Calculated properties

Calculations on KKrTeF7 (Cmcm, No. 63) with DFT-HSE06 yield a calculated minimum vertical gap between the valence and conduction bands of 5.20 eV.
Calculations on Bi3Mg4Cs (P4/mmm, No. 123) with DFT-HSE06 yield a calculated minimum vertical gap between the valence and conduction bands of 1.27 eV.